At the r2SCAN+U level, Rb4Ni3F10 in I4/mmm, #139 shows a max. atomic-sphere spin moment m_s of 1.75 Bohr magnetons.